formula	symmetry	system	theory	remark	result	lab value
monoclinic Ta2Nb2CN	Pm	-	r2SCAN meta-GGA	-	density 11.56 g/cm³; mean distance to the nearest neighbour 2.175 Å; lattice constant a 4.905 Å; lattice constant b 3.115 Å; lattice constant c 5.391 Å; β of the conventional cell 90.06 °	-
CaLaIn4	Imm2	-	PET-MAD-S 1.6 (machine-learned potential)	-	volume 27 Å³ per atom	-
ilmenite NiTiO3	R-3	-1% uniaxial strain along [0001]	rVV10+U+SOC	not the ground state	largest spin moment on one atom 1.764 μB; largest orbital moment on one atom, in size 0.144 μB	unstrained NiTiO3 (R-3): ordered moment = 2.3 μB (for Ni, neutron diffraction)
CuAlSeTe	I212121	-	PET-OMAD-S (machine-learned potential)	-	volume 24 Å³ per atom	-
rhombohedral In4PNSb2	R3m	-	HSE06 hybrid DFT	-	formation energy 0.1 eV per atom	-
tetragonal CuIn3N2S2	P-4m2	-	HSE06 hybrid DFT	-	calculated band gap 0.0 eV	-
BiSbSe2Te	Cm	-	PET-OMAD-S+D3(BJ) (machine-learned potential)	-	shear modulus (Hill average) 20.76 GPa; Young's modulus (Hill average) 54.37 GPa; highest zone-centre vibration of the computed cell 175.8 cm⁻¹; energy of mixing from Sb2Se2Te and Bi2Se2Te in the R3m structure -0.060 meV/atom; Poisson's ratio (Hill average) 0.309	-
tetragonal MgGa2PbN4	I-42m	on the lattice of MgGa2SnN4	HSE06 hybrid DFT	-	calculated band gap 1.8 eV	-